Task: estimate the r2SCAN shifted to the HSE06 gap result for CsCeF5 [P21/c, No. 14].
Answer: refractive index in the long-wavelength limit 1.64, optical dielectric constant 2.70, n at 589 nm 1.67, birefringence in the long-wavelength limit 0.070, refractive-index anisotropy at 589 nm 0.077 and constringence 29

Q: What does r2SCAN+rVV10 shifted to the HSE06 gap give for C4HBr2NO2 [P21/c, No. 14]?
A: The refractive index in the long-wavelength limit is 1.88, the optical dielectric constant is 3.53, the n at 589 nm is 1.97, the birefringence in the long-wavelength limit is 0.484, the refractive-index anisotropy at 589 nm is 0.582 and the constringence is 10.

Q: What does r2SCAN shifted to the HSE06 gap give for Ba2NbO(PO4)2F [P21, No. 4]?
A: The refractive index in the long-wavelength limit is 1.72, the optical dielectric constant is 2.96, the n at 589 nm is 1.74, the birefringence in the long-wavelength limit is 0.041, the refractive-index anisotropy at 589 nm is 0.042 and the constringence is 43.

Task: estimate the r2SCAN shifted to the HSE06 gap result for KMg2ReN4 [Pmn21].
Answer: refractive index in the long-wavelength limit 2.21, optical dielectric constant 4.88, n at 589 nm 2.31, birefringence in the long-wavelength limit 0.029, refractive-index anisotropy at 589 nm 0.034 and constringence 16

Q: What does r2SCAN shifted to the HSE06 gap with spin–orbit coupling give for BaPbP2O7 [Pnma, No. 62]?
A: The refractive index in the long-wavelength limit is 1.74, the optical dielectric constant is 3.03, the n at 589 nm is 1.77, the birefringence in the long-wavelength limit is 0.016, the refractive-index anisotropy at 589 nm is 0.017 and the constringence is 43.

Task: estimate the r2SCAN+U shifted to the HSE06 gap result for Ag4MgMo2Te8O24 [P1].
Answer: refractive index in the long-wavelength limit 2.24, optical dielectric constant 5.02, n at 589 nm 2.35, birefringence in the long-wavelength limit 0.143, refractive-index anisotropy at 589 nm 0.159 and E_onset (direct absorption, α = 1/μm) 2.98 eV

Task: estimate the r2SCAN+rVV10 shifted to the HSE06 gap result for ZnAl2Te4 (zinc aluminum telluride) [Fd-3m, No. 227].
Answer: refractive index in the long-wavelength limit 3.08, optical dielectric constant 9.51, n at 589 nm 3.46, E_onset (direct absorption, α = 1/μm) 1.65 eV, calculated onset–gap separation (E_onset − E_gap) 0.48 eV and E_onset (direct absorption, α = 10/μm) 2.85 eV

Task: estimate the r2SCAN shifted to the HSE06 gap result for NaVF6 [C2/m, No. 12].
Answer: refractive index in the long-wavelength limit 1.57, optical dielectric constant 2.45, n at 589 nm 1.60, birefringence in the long-wavelength limit 0.001, refractive-index anisotropy at 589 nm 0.001 and constringence 23